| crystal | system | method | remark | magnetic moment of Be at the saddle point of the lowest-barrier hop [Bohr magnetons] | nearest-neighbour distance of Be at the saddle point of the lowest-barrier hop [angstrom] |
|---|---|---|---|---|---|
| added Be atom in a-TaN | relaxed from the largest voids, mean over sites | r2SCAN meta-GGA | a learned potential made the glass | 0.0 | 1.67 |